DFT results

Within r²SCAN, the (113) AlInCu2Pt2Hf2 surface (P-4m2, No. 115) is found to have a surface formation energy of 1.81 J m-2.